Computed values

Tl3Ag2Te6 (I4/mmm) | r²SCAN+rVV10 | E_hull (compound itself excluded from the hull): 14 meV/atom | Fermi-level density of states: 0.40 per eV per atom
La₂Zr₃O₉ (P-1) | r2SCAN | E_hull (compound itself excluded from the hull): 30 meV/atom
CaYAgS₃ (R3m) | r2SCAN | E_hull (compound itself excluded from the hull): 30 meV/atom
ScSCl (Pmmn) | r²SCAN+rVV10 | E_hull (compound itself excluded from the hull): -2 meV/atom
Th₂GeWN₆ (R3) | r2SCAN | E_hull (compound itself excluded from the hull): 132 meV/atom
K2MgSnI6 (R3) | r²SCAN+rVV10 | E_hull (compound itself excluded from the hull): 45 meV/atom
Cs₂AuScI₆ (P4/mmm) | r²SCAN+rVV10 | E_hull (compound itself excluded from the hull): 106 meV/atom
Na3LuF6 (Cm) | r²SCAN+rVV10 | E_hull (compound itself excluded from the hull): 80 meV/atom
barium thiocyanate (C2/m) | r2SCAN | E_hull (compound itself excluded from the hull): 165 meV/atom
Cd3In2Te6 (Cm) | r²SCAN+rVV10 | E_hull (compound itself excluded from the hull): 24 meV/atom
Tl₂TiO₃ (Pnma) | r²SCAN+rVV10 | E_hull (compound itself excluded from the hull): 16 meV/atom
RaAu (P6₃/mmc) | r2SCAN | E_hull (compound itself excluded from the hull): 30 meV/atom | Fermi-level density of states: 0.53 per eV per atom
NaLiZnBr₄ (Pna2₁) | r²SCAN+rVV10 | E_hull (compound itself excluded from the hull): 38 meV/atom
K₃Li₂Th₃P₄ (P-3m1) | r²SCAN+rVV10 | E_hull (compound itself excluded from the hull): 40 meV/atom | Fermi-level density of states: 0.48 per eV per atom
PdPtCuGa (P4/nmm) | r2SCAN | E_hull (compound itself excluded from the hull): -5 meV/atom | Fermi-level density of states: 0.23 per eV per atom
BaTiO3 (C2221) | r2SCAN | E_hull (compound itself excluded from the hull): 30 meV/atom
KH₄ClF₄ (P2) | r²SCAN+rVV10 | E_hull (compound itself excluded from the hull): 22 meV/atom
Na2LiPS4 (I-42m) | r²SCAN+rVV10 | E_hull (compound itself excluded from the hull): 16 meV/atom
tungsten oxytribromide (C2/m) | r2SCAN | E_hull (compound itself excluded from the hull): -11 meV/atom | crystal binding energy relative to isolated atoms: 4.06 eV/atom
HfTiNi (Ima2) | r2SCAN | E_hull (compound itself excluded from the hull): 35 meV/atom | Fermi-level density of states: 0.68 per eV per atom
Hf2Ge2Te5Se (P3m1) | r²SCAN+rVV10 | E_hull (compound itself excluded from the hull): 33 meV/atom | crystal binding energy relative to isolated atoms: 4.34 eV/atom | Fermi-level density of states: 0.17 per eV per atom
YNbB4 (P6/mmm) | r2SCAN | E_hull (compound itself excluded from the hull): -57 meV/atom | Fermi-level density of states: 0.16 per eV per atom
La6InGa (P4/mmm) | r²SCAN+rVV10 | E_hull (compound itself excluded from the hull): 31 meV/atom | Fermi-level density of states: 1.51 per eV per atom
Tc5ZnGa3Si6 (P-1) | r2SCAN | E_hull (compound itself excluded from the hull): 1 meV/atom